DFT results

trigonal TeSe₂ (P3̄m1) / r2SCAN+rVV10 / net magnetic moment: 0.00 μB/atom
orthorhombic Ti₂TaC₃ (Pnma) / r2SCAN / net magnetic moment: 0.00 μB/atom